DFT results

We ran DFT (r2SCAN) on Th6AsP2S3 (C2/m) and found that its ε″ (interband, 3 eV) is 2.5 and its ε″ (interband, 5 eV) is 9.4. We ran DFT (r2SCAN) on Pd6AgAl (P4/mmm) and found that its ε″ (interband, 3 eV) is 9.0 and its ε″ (interband, 5 eV) is 5.3. When Sc4AuIn3 (P4/mmm) is calculated with DFT (r2SCAN), the ε″ (interband, 0.5 eV) is 40, the ε″ (interband, 0.75 eV) is 32, the ε″ (interband, 1 eV) is 32, the ε″ (interband, 1.25 eV) is 24, the ε″ (interband, 1.5 eV) is 17 and the ε″ (interband, 2 eV) is 16. We ran DFT (r2SCAN) on ordered TaGa1.5Al0.5 (C2/m) and found that its ε″ (interband, 0.5 eV) is 52, its ε″ (interband, 0.75 eV) is 43, its ε″ (interband, 1 eV) is 32, its ε″ (interband, 1.25 eV) is 27, its ε″ (interband, 1.5 eV) is 27 and its ε″ (interband, 2 eV) is 25. We ran DFT (r2SCAN) on PdIn3Sn (C2/m) and found that its ε″ (interband, 0.5 eV) is 117, its ε″ (interband, 0.75 eV) is 79, its ε″ (interband, 1 eV) is 56, its ε″ (interband, 1.25 eV) is 42, its ε″ (interband, 1.5 eV) is 36 and its ε″ (interband, 2 eV) is 24. When HfTi4Zn (P4/mmm) is calculated with DFT (r2SCAN), the ε″ (interband, 0.5 eV) is 69, the ε″ (interband, 0.75 eV) is 36, the ε″ (interband, 1 eV) is 36, the ε″ (interband, 1.25 eV) is 35, the ε″ (interband, 1.5 eV) is 29 and the ε″ (interband, 2 eV) is 19. We ran DFT (r2SCAN) on YMg3Pd4 (P4/mmm) and found that its ε″ (interband, 0.5 eV) is 77, its ε″ (interband, 0.75 eV) is 71, its ε″ (interband, 1 eV) is 35, its ε″ (interband, 1.25 eV) is 18, its ε″ (interband, 1.5 eV) is 13 and its ε″ (interband, 2 eV) is 9.5. We ran DFT (r2SCAN) on SrCu2ZnGa (Imm2) and found that its ε″ (interband, 3 eV) is 6.0 and its ε″ (interband, 5 eV) is 4.9. We ran DFT (r2SCAN) on CaIr2Al4 (Pnma) and found that its ε″ (interband, 0.5 eV) is 90, its ε″ (interband, 0.75 eV) is 56, its ε″ (interband, 1 eV) is 48, its ε″ (interband, 1.25 eV) is 37, its ε″ (interband, 1.5 eV) is 25 and its ε″ (interband, 2 eV) is 16. When LaRh6SiSb3 (P-6m2) is calculated with DFT (r2SCAN), the ε″ (interband, 3 eV) is 13 and the ε″ (interband, 5 eV) is 9.0. We ran DFT (r2SCAN) on Y2CoGa (Amm2) and found that its ε″ (interband, 3 eV) is 7.7 and its ε″ (interband, 5 eV) is 6.3. We ran DFT (r2SCAN) on BaIr2GeP (I4mm) and found that its ε″ (interband, 3 eV) is 10 and its ε″ (interband, 5 eV) is 8.1.